Computed values

## SiO2 on Si(001) (model 3), O atom (bonded to 2 Si at 1.60 Å with an angle of 156°; 2.9 Å from the defect's centre; 4.6 Å into the amorphous SiO2 from the other interface) at an O dangling bond (backed by one Si) with F in place of the O (charge 0; 5.4 Å into the amorphous SiO2 from the interface) in a stack
PBEsol ΔSCF on HSE06 geometries results
remark: atoms' shifts narrowly missed their lab check; one small model of the interface
O 1s BE shift (reference: mean peak position inside the amorphous SiO2, defect absent): -0.11 eV
O 1s core-level shift in the initial-state approximation, relative to the average for atoms inside the amorphous SiO2 in the absence of the defect: -0.12 eV
screening contribution to the O 1s binding-energy shift with respect to the average inside the a-SiO2 without the defect: 0.01 eV

## the reaction SiH4* → SiH3* + H* on Si-terminated CoSi2(111) precovered with 1.3 iPr-amd per nm², 1.49 nm² cell, iPr-amd: N,N'-diisopropylacetamidinate
harmonic transition-state theory on rev-vdW-DF2 results
remark: this method missed its lab check on clean surfaces' barriers
log10 of the forward rate constant in s⁻¹ at 200 °C: 5.3
log10 of the forward rate constant in s⁻¹ at 300 °C: 6.3
log10 of the forward rate constant in s⁻¹ at 400 °C: 7.1
common logarithm of the rate constant of the back reaction in s⁻¹ per site, at 300 °C and unit coverages: 0.9
log10 of the unblocked reaction probability per gas-surface encounter at 300 °C (no blocking by the layer): -5.5

## bare Ru(0001), band of the C-C stretch of CH bonded to two C and Ru (mixed with the bend of CH bonded to two C and Ru; the 2nd highest in wavenumber of 4 such; one mode per cell) at the reacting site after the step C5H5* → C5H4* + H* (earlier: Cp is adsorbed alone), 1.0 nm² cell
GGA-PBEsol results
remark: the product may have lower forms
mean internuclear distance r of the bonds taking part in the stretch: 1.483 Å

## one Ga atom on suspended single-layer h-BN with a 21.8° tilt GB made of 5-7 rings, N-N bonded, deposited from above, final relaxed position, 96 atoms in the periodic sheet
HSE06+rVV10 on r2SCAN+rVV10 geometries results
remark: the cell has a second, opposite boundary
highest occupied molecular orbital (HOMO) energy with respect to the vacuum on the atom's side of the sheet: -5.87 eV
LUMO energy relative to the vacuum level on the atom's side: -3.92 eV

## amorphous In-Ga-Zn oxide (In:Ga:Zn = 3:1:2), O atom (bonded to 2 In and 2 Zn; 2.67 Å from the defect) at an O vacancy (charge 0; the missing O was bonded to 3 In and 1 Ga; nearest metals In at 1.9 Å, In at 2.1 Å, In at 2.3 Å, Ga at 2.9 Å and Zn at 3.3 Å)
r²SCAN results
remark: not checked against measurements; a learned potential made the glass; with the core hole its sign may differ
O 1s binding energy shift in the initial-state approximation, relative to the O mean in the pristine film: 0.07 eV
initial-state chemical shift of the O 1s XPS binding energy from the same atom's defect-free value: -0.26 eV

## Ni (nickel) (space group Fm-3m, #225), self-supporting film (orientation (111), thickness 2.2 nm), at 300 K, for charge transport in the [1-21] direction in a slab of 11 atomic planes
GGA-PBEsol results
remark: not checked against measurements
width-normalised ballistic conductance for a chemical potential shift of -0.2 eV: 43.9 G₀/nm
width-normalised ballistic conductance for a chemical potential shift of -0.1 eV: 43.7 G₀/nm
width-normalised ballistic conductance for a chemical potential shift of +0.1 eV: 45.6 G₀/nm
width-normalised ballistic conductance for a chemical potential shift of +0.2 eV: 40.5 G₀/nm

## indium gallium oxide (amorphous, 1 In per 5 Ga), Ga atom (bonded to 5 O; 3.54 Å from the defect) at an O vacancy holding one H (charge -1; as H on metal; the missing O was bonded to 3 Ga; nearest metals Ga at 1.4 Å, Ga at 1.9 Å, Ga at 2.0 Å, Ga at 3.2 Å and Ga at 3.5 Å)
r²SCAN results
remark: not checked against measurements; a learned potential made the glass; metals trap two of the electrons, and in HSE06 such forms are almost never as stable as charge +1; without the cell's charged background, about 0.2 eV higher per unit of positive charge; with the core hole its sign may differ
Ga 1s binding energy shift in the initial-state approximation, relative to the Ga mean in the pristine film: -0.10 eV
initial-state chemical shift of the Ga 1s XPS binding energy from the same atom's defect-free value: -0.07 eV

## (001) face of bare monoclinic ZrO2, ordered monolayer of C6H6O (R-OH → RO* + H*, R = phenyl, H* on a surface anion), grafting density 2.48 molecules/nm², 2 per simulation cell
rev-vdW-DF2 results
remark: not checked against measurements; the surface may rebuild to a lower form
reaction energy per molecule relative to the uncoated surface and gas-phase molecules (negative = favorable): -2.12 eV
ΔE_rxn per unit area (vs uncoated surface + gas, negative if exothermic): -5.3 eV/nm²

## Pb_1 on Ir(100)
transition-state theory on r2SCAN+rVV10 results
remark: this method missed its lab check on barriers
per-path rate constant for hopping in the lowest-barrier direction at 25 °C: 970 s⁻¹
per-path rate constant for hopping in the lowest-barrier direction at 100 °C: 68000 s⁻¹
per-path rate constant for hopping in the lowest-barrier direction at 250 °C: 8.6e+06 s⁻¹
per-path rate constant for hopping in the lowest-barrier direction at 400 °C: 1.3e+08 s⁻¹

## SiO2 on 4H-SiC(11-20), added Si atom (bonded to 1 C at 1.98 Å and 3 Si at 2.18 to 2.32 Å; 2.0 Å into the 4H-SiC from the interface) at Si on C's site (charge 0; 2.0 Å into the 4H-SiC from the interface) in a stack
HSE results
remark: one small model of the interface
Si IAO charge (ground state): 0.07 e

## wurtzite gallium(III) nitride (space group P6_3mc, #186), gallium-site beryllium complexed with gallium-site boron, charge 0, Cs symmetry, local vibrational mode: the 9th highest of 11, in a phonon gap
r²SCAN results
remark: its lab check passed, but had no case like this
¹¹B→¹⁰B isotope shift of the harmonic frequency for the defect's B atom: 2.9 cm^-1

## hydroxylated β-Ga2O3(010) at a terminal OH coverage of 5.8 nm⁻² and a bridging OH coverage of 5.8 nm⁻², O atom (in CHO2; bonded to C; accepting an H bond from O) of reacted HCOOH (split into CHO2 (on Ga) and H (on O)), adsorbate coverage of 0.73 per nm²
PBEsol ΔSCF on r2SCAN+rVV10 geometries results
remark: not checked against measurements; other products may be lower
O 1s BE shift (reference: O attached to C in HCOOH vapor): -1.80 eV

## In-Ga-Zn oxide (amorphous, 1:4:1 metal atomic ratio), O atom (neighbours Ga at 1.85 Å (which has 4 O), Ga at 1.85 Å (4 O), Ga at 1.92 Å (5 O)), quenched structure 1, no defects, broadening of 1 eV, energy axis shifted so the ZnO peak matches experiment
LAK with a full core hole on r2SCAN geometries results
remark: such values missed their lab check; a learned potential made the glass
E_onset (O K-edge, σ = 0.25 Mb): 533.29 eV
centre of gravity of the oxygen K-edge X-ray absorption spectrum over 528–548 eV: 538.85 eV
energy position E_max of the only O K-edge XAS maximum: 536.4 eV

## aminated monoclinic HfO2(001), with 3.8 bridging NH2 and 3.8 bridging OH per nm², reaction N-H* + SiH3(NiPr2) → N-SiH3* + HNiPr2 (first ligand exchange), simulation box cross-sectional area: 1.06 nm2
r2SCAN+rVV10 results
TS bond length of the new H-N bond: 1.25 Å
TS bond length of the new Si-N bond: 2.43 Å
TS bond length of the scissile N-H bond: 1.38 Å
TS bond length of the scissile Si-N bond: 1.91 Å
saddle-point imaginary-mode frequency (lower bound): 1113 cm^-1

## Ta2N (space group P-31m), Br migration by the interstitial mechanism, in the fastest direction, within the (001) plane, under 1 bar each of HBr and H2, as if the solution stayed dilute and no compound formed
RPBE + harmonic transition-state theory on rescaled r2SCAN geometries and vibrations results
remark: not checked against measurements; the lowest interstitial has a host atom off its site, which may take a high barrier to reach; in the undisturbed crystal it would dissolve less, bind to vacancies more strongly and perhaps move faster; the small cell strains the interstitial, raising its energy; the small cell strains the saddle, raising its energy; reaching this path from the most stable site may cost more
log₁₀ of the permeability Φ (atoms m⁻¹ s⁻¹) at 100 °C: -104.9
log₁₀ of the permeability Φ (atoms m⁻¹ s⁻¹) at 400 °C: -51.1
log₁₀ of the permeability Φ (atoms m⁻¹ s⁻¹) at 800 °C: -26.0

## MoCl5* → MoCl4* + Cl* on Si-terminated tetragonal MoSi2(112) with 4.8 Cl/nm² preadsorbed, slab area 1.24 × 10⁻¹⁴ cm² per cell
r2SCAN+rVV10//rev-vdW-DF2 results
remark: the same calculation in rev-vdW-DF2 missed its lab check on clean surfaces' barriers; the surface itself rearranges; the layer rearranges into a higher form than its reference, and a lower one may exist; it may split as it lands
reaction barrier measured from the adsorbed reactant: 0.58 eV